Calculated properties

formula & system & theory & remark & core-level Hf 4f7/2 binding-energy shift (relative to the substrate's own line) [eV] \\
\hline
HfO2(-111) (monoclinic, clean surface) & surface Hf atom (bonded to 6 O, and to N of the adsorbate; 1.1 Å below the adsorbate-free surface's top heavy atom) beside intact adsorbed NH3, surface coverage 0.76 nm⁻² & PBEsol ΔSCF on r2SCAN+rVV10 geometries & its lab check passed, but had no case like this; less sure for a transition metal in a compound & 0.23 \\